Q: What does DFT (LDA) give for NiPd$_3$Pt$_4$Sn$_4$ (space group Cm) (remark: doubtful: it includes the strain energy of another functional's geometry)?
A: The mixing energy relative to PdPtSn and NiPtSn in the P21/m structure is 23.61 meV/atom.

Q: What does DFT-PBEsol give for Ni$_3$PdPt$_4$Sn$_4$ (space group Cm) (remark: doubtful: a label or description may not fit the structure that was computed)?
A: The mixing energy relative to PdPtSn and NiPtSn in the P21/m structure is 35.46 meV/atom.